According to HSE06, stannite CuZn2InS4 (space group I-42m) has a net magnetization of 0.0 μB/atom.
At the r²SCAN level, SnCa2O4 (space group Pbam, orthorhombic) shows a net magnetization of 0.0 μB/atom.
According to r²SCAN, Li2BaPt (space group R3m) has a net magnetization of 0.0 μB/atom.
According to rev-vdW-DF2, Pb2La4I2Cl (space group P-3m1) has a net magnetization of 0.0 μB/atom.
According to r²SCAN+rVV10, Sr2Au9Zn3 (space group C222) has a net magnetization of 0.0 μB/atom.
At the r²SCAN level, Ru2TaTi (space group Fm-3m, cubic) shows a net magnetization of 0.0 μB/atom.
According to r²SCAN, Ag2SrSiTe4 (space group I222, orthorhombic) has a net magnetization of 0.0 μB/atom.
According to r²SCAN+rVV10, AlAgSiSe4 (space group I-4, tetragonal) has a net magnetization of 0.0 μB/atom.